DFT results

| Crystal | Case | Method | Remark | d(Si–Ge) at the TS (bond formed) [Å] | d(Cl–Ge) at the TS (bond formed) [Å] | TS bond length of the Si–Cl bond that is cleaved [Å] | Lower bound on the size of the imaginary frequency along the reaction coordinate at the TS [cm^-1] |
|---|---|---|---|---|---|---|---|
| hydrogen-covered Si0.5Ge0.5 (001) surface with 2×1 periodicity, apart from the reaction site, with in-plane lattice constrained to silicon (ε = −2.0%) | reaction SiHCl3(g) → SiHCl2* + Cl* (dissociative adsorption) at the two atoms of one dimer (bare Ge and bare Ge), A = 2.36 nm² per surface cell | r2SCAN+rVV10 | one random arrangement of the alloy | 2.82 | 2.50 | 2.20 | 64 |